DFT results

CsLi2Au3Br6 in C2/m / r²SCAN (remark: doubtful: two programs disagree under PBEsol) / mean nearest-neighbour (NN) spacing: 2.552 Å / lattice parameter c: 8.115 Å